Calculated properties

crystal  symmetry  theory  remark  result
ZnNaRbTe2  Cccm, No. 66  r2SCAN+rVV10  -  density 4.31 g/cm³; energy above competing phases 12 meV/atom; cohesive energy 2.68 eV/atom
InZrS2  P-6m2  r²SCAN  -  volume 23.9 Å³ per atom
Co2ZnNaO4  Imma, No. 74  r²SCAN  -  density 5.97 g/cm³; cohesive energy 4.34 eV/atom
La3Sb  P63/mmc, No. 194  r²SCAN  the magnetic order is undecided  largest atomic moment 0.09 μB; magnetisation 0.05 T; size of the spin polarisation at Fermi level 3 %; lead of parallel spins over the best other order 1.2 meV per magnetic atom
PtB2S4  I4/m  r²SCAN  -  volume 16.6 Å³ per atom
CaLa2SnO6  P21/c  r²SCAN  -  volume 14.3 Å³ per atom
MnBaAsF  P4/nmm, No. 129  r²SCAN  -  net moment 0.00 μB per atom
KLaS2  R-3m  r2SCAN+rVV10  without LO-TO splitting  top optical phonon 246 cm⁻¹
Au2Ta  P6/mmm, No. 191  r²SCAN  -  energy of formation -0.04 eV per atom
PaBiO4  I41/amd, No. 141  r2SCAN with spin-orbit coupling  -  band gap with spin-orbit coupling in r2SCAN 2.30 eV
Al3RhTh3Si2  P-62m, No. 189  r²SCAN  -  net moment 0.00 μB per atom
Sn6YCa  Fm-3m, No. 225  r²SCAN  -  density 6.66 g/cm³; energy above competing phases 60 meV/atom; cohesive energy 3.61 eV/atom; states at Fermi level 0.45 per eV per atom